Q: What does r²SCAN give for the (112̄0) surface of ScAgTe₂ (scandium silver telluride) (P3̄m1) (d_slab = 10.4 Å)?
A: The E_surf is 0.50 J m-2.

Task: estimate the HSE06 result for InGa5Al4P6Sb4 (C2).
Answer: average volume per atom 24.1 Å³/atom

Task: estimate the MS1 result for a neutral Ga vacancy (site 2 of 4) in Ga4Al3As7 (Imm2) (28-atom cell).
Answer: calculated largest energy gap near the Fermi level 1.088 eV and calculated E_LUMO − E_HOMO 0.000 eV

Q: What does BLYP give for Fe at the Ge position in Ba₂GeSe₄ (P2₁/m) (1-in-4 replacement) (remark: doubtful: it includes the strain energy of another functional's geometry)?
A: The energy of substitution is 0.24 eV.

Task: estimate the r²SCAN result for Ca at the Na position in NaCrF₆ (sodium chromium fluoride) (Fm3̄m) (1-in-4 replacement) (remark: doubtful: the run may have ended in a false, metastable or unconverged electronic or spin state).
Answer: energy of substitution -5.94 eV

Q: What does SG4 give for the (010) surface of Rb2Au2SeTe (Amm2) (7.0 Å film) (remark: doubtful: the cells may differ in a second way, such as a distortion that only some of them made, so their differences needn't come from the stated change)?
A: The E_vac − E_CBM is 2.58 eV.

Q: What does r²SCAN give for a neutral vacant La site in LaOH (R3̄m) (supercell of 24 atoms)?
A: The total spin moment per cell is 1 μ_B and the largest local spin magnetic moment μ_spin is 0.062 μ_B.

Q: What does optB86b-vdW give for the (010) surface of Sn₃Si₆C (Imm2) (d_slab = 5.9 Å)?
A: The calculated bandgap energy is 0.00 eV.

Task: estimate the PBEsol result for the (010) surface of Co-Ni-Al compound CoNiAl₃ (Imm2) (d_slab = 5.5 Å).
Answer: E_surf 2.00 J m-2

Q: What does r2SCAN+SOC give for substitutional Hf in face-centered cubic Co (12.5% Hf-doped)?
A: The DOS within ~0.4 eV of EF is 0.599 states/eV per atom, the total spin moment per cell is 10.56 μ_B, the largest local spin magnetic moment μ_spin is 2.015 μ_B and the maximum on-site orbital magnetic moment (absolute value) is 0.076 μ_B.

Q: What does r²SCAN give for a neutral vacant Y site (site 3 of 3) in Ca-Y-Ag compound CaY₃Ag₄ (P4/mmm) (supercell of 32 atoms)?
A: The DOS within ~0.4 eV of EF is 0.715 states/eV per atom.

Q: What does r²SCAN give for Ag₂Au₆Ga₂Sb (silver gold gallium antimonide) (Cm) (remark: doubtful: it relaxed to a cell whose proportions differ from the given one's by over 8%)?
A: The average volume per atom is 18.5 Å³/atom.

Task: estimate the optPBE-vdW result for the La-Cu-Ga compound LaCu₄Ga (F4̄3m).
Answer: calculated E_LUMO − E_HOMO 0.143 eV

Q: What does rSCAN give for neutral antisite Pt on the Au sublattice in Pt-Pd-Au compound Pt₄PdAu (P4/mmm) (relative to the pure elements, supercell of 24 atoms) (remark: doubtful: it includes the strain energy of another functional's geometry)?
A: The E_form is -0.02 eV.

Q: What does PET-OMAD-S (machine-learned potential) give for Ge at the Sb position in LaSn₂Sb (lanthanum tin antimonide) (P4/mmm) (1-in-8 replacement)?
A: The energy of substitution is 0.29 eV.

Q: What does PBEsol give for YScInN₃ (yttrium scandium indium nitride) (Pmmn)?
A: The conduction-band effective mass is 0.38 m₀.

Task: estimate the PET-OMAD-S+D3(BJ) (machine-learned potential) result for ordered GaP₀.₂As₀.₆Sb₀.₂ (Cm).
Answer: G_Hill 37.16 GPa, Hill-averaged Young's modulus 94.42 GPa, VRH Poisson's ratio 0.270, theoretical Vickers hardness (Hv, empirical model) 5.612 GPa, polycrystalline longitudinal sound velocity 4.688 km/s and transverse wave speed cT in a polycrystalline solid 2.630 km/s

Task: estimate the HSE06 result for Sb at the Pb position in La₅Pb₃S (lanthanum lead sulfide) (P6₃/mcm) (1-in-12 replacement).
Answer: DOS within ~0.4 eV of EF 0.529 states/eV per atom

Task: estimate the PBEsol+D3 result for InSb₃STe₅ (Cm).
Answer: calculated bandgap energy 0.19 eV

Q: What does r²SCAN give for Co substituting for Zr in Ruddlesden-Popper Ba2ZrO4 (I4/mmm) (1 in 5)?
A: The total spin moment per cell is 5 μ_B and the largest local spin magnetic moment μ_spin is 3.266 μ_B.

Q: What does HSE06+D3 give for a 2D slab of RhPoBr (C2/m) (number of layers: 3)?
A: The cleaving energy is 0.29 J m-2.

Q: What does r²SCAN give for LaCuNiGe2 (I-4m2)?
A: The ΔHf is -0.66 eV/atom.

Task: estimate the WC result for ordered Mg₀.₂₅Zn₀.₇₅S₀.₅Te₀.₂₅Se₀.₂₅ (Pm).
Answer: calculated bandgap energy 1.29 eV

Task: estimate the r²SCAN result for a slab cut parallel to the (001) plane of Zr₂C (zirconium carbide) (about 9 Å thick, with vanadium in place of the outermost zirconium).
Answer: DOS within ~0.2 eV of EF 0.819 states/eV per atom